Simulation summary

When gaseous MoO(acac)2⁻ (quartet, anion of: bis(acetylacetonato)oxomolybdenum) is calculated with PBE0-D3(BJ)//ωB97X-D3(BJ) (remark: a ground state's spin is unsure), the electronic energy of the doublet relative to the quartet is 0.23 eV. We ran r²SCAN with HSE06 band edges on the point defect Si_{O} in m-ZrO2 (Wyckoff position 4e, coordinated by 3 Zr and 1 O at an average distance of 2.21 Å) (remark: the host's gap may be too narrow; the carriers probably lie mostly on the host's atoms) and found that its transition level ε(0/2-) measured from the VBM is 4.51 eV and its transition level ε(0/2-) measured down from the CBM is 0.70 eV. When a near-interface O vacancy in SiO2/Si3N4 (site in the amorphous SiO2 film, 5.2 Å off interface 2, CN = 2 (Si)) is calculated with r2SCAN (remark: one site in one model; a metastable level in HSE06; not converged with the cell's size; the same calculation in HSE06 missed its lab check), the +2/+1 trap level above the valence band edge of amorphous Si3N4 is 0.47 eV. When SiMe3(NHSiMe3) adsorbed on α-cristobalite SiO2(101) with 2.4 OSiMe3 and 2.4 OH per nm² (non-dissociative adsorption, θ = 0.61 nm⁻²) is calculated with r²SCAN+rVV10 (remark: one of several forms of this termination), the min. nonbonded d(H···H), adsorbate-surface is 2.28 Å. When NiSrSi3 [No. 107] (relaxed using the r2SCAN functional) is calculated with PBEsol + Boltzmann transport with a constant mean free path (remark: the same calculation in r2SCAN missed its lab check), the ordinary Hall coefficient R0 at 295 K in a weak field parallel to a (negative for electron-like carriers) is 0.790 ×10⁻¹⁰ m³/C, the 295 K low-field ordinary Hall coefficient (B along c, electrons negative, holes positive) is 2.60 ×10⁻¹⁰ m³/C and the orientationally averaged weak-field ordinary Hall coefficient at 295 K is 1.39 ×10⁻¹⁰ m³/C. When the reaction [C5H7O2]* + Mo(C6H6)2 → [C5H7O2]Mo(C6H6)* + C6H6 at a full inhibitor layer of acetylacetone (enol) (bound by Hacac + OH* → C5H7O2* + H2O; 3.6 per nm²), less one molecule per cell, on amorphous Al2O3 with 7.2 OH/nm² (1.11 nm² periodic slab model) is calculated with optB88-vdW//r²SCAN+rVV10 (remark: not checked against measurements; a lower path may exist; an unconfirmed saddle; one patch of a glass that a learned potential made; the slab has a lower form), the activation barrier relative to the adsorbed state is 2.16 eV. We ran r²SCAN+rVV10 on a freestanding (011)-oriented monoclinic HfO2 (P21/c) thin film with a thickness of 8 cation layers (4 H2O adsorbed on each surface per 37 Å² cell) (remark: not checked against measurements; the lowest empty level may be a vacuum state; some molecules are loosely bound and turn easily; sensitive to the arrangement of H; the k-mesh can miss a band edge) and found that its E_vac − E_CBM averaged over both faces is 0.60 eV and its theoretical Eg (counting any surface states) is 4.65 eV. We ran HISS on Sn on In's site with added H near the interface of amorphous HfO2 on amorphous In2O3 (0.3 Å into the amorphous In2O3 from interface 1) (remark: one site in one model; one charge is only metastable; its depth differs with its charge; the same calculation in HSE06 missed its lab check) and found that its +2/+1 trap level above the valence band edge of amorphous In2O3 is 4.59 eV. When the reaction SiHCl3(g) → SiHCl2* + Cl* (dissociative adsorption) at the two atoms of one dimer (bare Ge and bare Ge) on otherwise H-covered Ge(001) with a (2×1) reconstruction (2.56 nm² simulation cell) is calculated with transition-state theory on HSE06-D3(BJ)//r²SCAN+rVV10 with a ωB97M-V cluster correction (remark: r2SCAN+rVV10 missed its lab check on barriers), the base-10 logarithm of the per-site rate (s⁻¹, per free site) of barrier crossing from the gas at 1 Torr and 300 °C is 0.6, the base-10 logarithm of the per-site rate (s⁻¹, per free site) of barrier crossing from the gas at 1 Torr and 400 °C is 0.7, the base-10 logarithm of the per-site rate (s⁻¹, per free site) of barrier crossing from the gas at 1 Torr and 500 °C is 0.8, the log10[k(300 °C)/s⁻¹], starting from the adsorbed state is 7.6, the log10[k(400 °C)/s⁻¹], starting from the adsorbed state is 8.2 and the log10[k(500 °C)/s⁻¹], starting from the adsorbed state is 8.6. We ran a collision-limit estimate on r²SCAN-D4//PBE0-D3(BJ) on the gas-phase reaction ZnMe(SiCl3) → ZnMe + SiCl3 (remark: not checked against measurements) and found that its upper-bound log10 k(p→∞) at 200 °C, with k in s⁻¹ is -12.3, its upper-bound log10 k(p→∞) at 300 °C, with k in s⁻¹ is -6.9 and its upper-bound log10 k(p→∞) at 400 °C, with k in s⁻¹ is -3.1. We ran harmonic transition-state theory on optB88-vdW//rev-vdW-DF2 on the reaction Mo((CH3)3CN)2Cl* → Mo((CH3)3CN)2* + Cl* on Mo(110) (remark: the same calculation in rev-vdW-DF2 missed its lab check on barriers; the barrier may be too low, as DFT didn't follow the whole path) and found that its log10 of the forward rate coefficient in s⁻¹ at 200 °C is 9.5, its log10 of the forward rate coefficient in s⁻¹ at 300 °C is 10.0 and its log10 of the forward rate coefficient in s⁻¹ at 400 °C is 10.3. When interstitial N in bixbyite In2O3 [Ia-3] (charge 0, C1 symmetry, local vibrational mode: the highest of 3, mainly a stretch of O-N) is calculated with r2SCAN (remark: its lab check passed, but had no case like this), the harmonic vibrational frequency is 1158 cm^-1, the harmonic vibrational frequency with the defect's ¹⁴N replaced by ¹⁵N is 1139 cm^-1 and the ω_harm (¹⁶O→¹⁸O, one O at 1.35 Å from defect N) is 1126 cm^-1. When interstitial B at the Σ7 (321)[-111] symmetric tilt grain boundary in CsCl-type NiAl (number of solute atoms per unit GB area = 1.09 nm⁻²) is calculated with PBEsol (remark: not checked against measurements), the E_seg at the most stable site vs. the same site type in bulk NiAl (negative if bound) is -2.72 eV. When an In atom (bonded to 6 O; 3.03 Å from the defect) at interstitial H (charge -1; as a hydroxyl; nearest metals Ga at 2.4 Å, Zn at 2.5 Å, Ga at 2.6 Å, Zn at 2.6 Å and Zn at 3.0 Å) in reduced-density amorphous InGaZnO4 (ρ = 5.24 g cm⁻³) is calculated with r2SCAN (remark: not checked against measurements; a learned potential made the glass; metals trap two of the electrons, and in HSE06 such forms are almost never as stable as charge +1; includes a lasting rearrangement of the glass; without the cell's charged background, about 0.2 eV higher per unit of positive charge; with the core hole its sign may differ), the initial-state In 1s core-level binding energy shift relative to the In average in the defect-free film is -0.54 eV and the initial-state indium 1s core-electron binding energy minus that of the same atom without the defect is 0.03 eV. We ran r2SCAN on the V_Si–P complex in NiSi [No. 62] (P coordinated by 6 Ni and 2 Si) and found that its nearest P–Ni separation is 2.20 Å, its nearest P–Si separation is 2.68 Å and its off-centre distance of phosphorus from the closest ideal silicon site (vacated) is 0.04 Å. We ran r²SCAN+rVV10 on AlN (wurtzite), Mg content 8.33% and Ge content 8.33% of cation sites (no applied stress, one SQS realization with cell contents Al40Mg4Ge4N48, uniformly poled (one domain)) (remark: not checked against measurements) and found that its elastic modulus C11 is 384 GPa, its elastic modulus C12 is 134 GPa, its elastic modulus C13 is 104 GPa, its elastic modulus C33 is 360 GPa and its elastic modulus C44 is 114 GPa.